Simulation summary

Q: What does r2SCAN+rVV10 give for the v(N) (q = 0) defect in Zr3N (space group #167) (32-atom cell, N-rich)?
A: The formation energy is 4.28 eV.